Relaxed structures from a DFT study of the aqueous cleavage of the Si-O bond of Si(OH)3-OH by OH⁻; 6 further explicit waters

They can include metastable forms and fragments. Learned potentials proposed many of the starting structures.

The reactants' complex (17 H, 11 O and 1 Si atoms, charge -1, singlet), relaxed in B3LYP-D4 in a continuum of water:
29
pbc="F F F"
O 0.615 -0.021 -0.491
Si -0.485 0.964 -1.096
O -0.148 1.494 -2.617
O -1.987 0.231 -1.194
O -0.763 2.308 -0.182
O 0.786 -0.222 2.183
O 3.136 0.162 -1.155
O -1.107 -2.369 1.987
O -1.301 1.594 2.423
O 0.013 -2.582 -0.47
O -2.991 -0.388 1.384
O 2.507 1.877 -3.165
H 0.763 -0.123 1.188
H 0.802 1.669 -2.836
H -2.022 -0.609 -1.676
H -0.951 2.143 0.776
H 0.238 -1.016 2.338
H 3.604 0.559 -0.406
H 2.172 0.092 -0.861
H -0.712 -2.582 1.1
H -1.292 -3.221 2.411
H -2.008 0.957 2.166
H -0.503 1.015 2.485
H 0.279 -1.61 -0.519
H 0.845 -3.076 -0.494
H -2.409 -1.142 1.633
H -2.73 -0.184 0.46
H 2.858 1.304 -2.434
H 2.792 2.776 -2.94

The products' complex (17 H, 11 O and 1 Si atoms, charge -1, singlet), relaxed in B3LYP-D4 in a continuum of water:
29
pbc="F F F"
O 0.671 -1.88 2.185
Si 0.295 -1.229 0.721
O -1.021 -2.058 0.169
O 0.115 0.355 0.735
O 2.178 1.716 -0.222
O -1.907 -0.979 -2.212
O 1.521 -1.705 -0.316
O -0.432 -0.618 4.349
O -0.671 1.646 2.866
O -1.262 1.46 -1.281
O 0.789 -1.223 -3.007
O 1.15 1.57 -2.811
H 0.266 -1.461 2.985
H -1.417 -1.74 -0.676
H 1.405 1.226 0.191
H 2.147 2.607 0.157
H -1.814 -0.024 -1.939
H -1.307 -0.974 4.564
H 2.378 -1.27 -0.194
H -2.79 -1.075 -2.597
H -0.608 0.25 3.899
H -1.579 1.944 2.706
H -0.394 1.167 2.02
H -0.789 1.068 -0.491
H -0.526 1.647 -1.904
H 1.112 -1.457 -2.11
H -0.187 -1.222 -2.904
H 1.08 0.597 -2.944
H 1.599 1.664 -1.938

An intermediate (17 H, 11 O and 1 Si atoms, charge -1, singlet), relaxed in B3LYP-D4 in a continuum of water:
29
pbc="F F F"
O 1.157 -2.15 1.988
Si 0.766 -0.934 0.883
O -0.586 -1.853 0.18
O 1.512 -0.92 -0.644
O 2.109 0.066 1.485
O -2.651 -2.456 1.846
O -0.391 0.214 1.361
O -2.277 -0.62 -1.622
O 2.162 2.494 0.303
O -1.975 1.819 -0.257
O 0.182 0.022 -2.853
O 0.263 2.594 -1.742
H 0.525 -2.883 1.992
H -0.299 -2.631 -0.319
H 2.385 -0.501 -0.628
H 2.182 0.099 2.449
H -2.833 -1.632 2.321
H -1.711 -1.096 -0.966
H 0.009 0.94 1.86
H -1.897 -2.231 1.242
H -2.349 0.279 -1.232
H 2.183 1.611 0.763
H 3.065 2.632 -0.019
H -1.249 2.204 -0.803
H -1.486 1.236 0.367
H 0.701 -0.365 -2.106
H -0.743 -0.2 -2.605
H 0.288 1.721 -2.2
H 0.959 2.536 -1.046
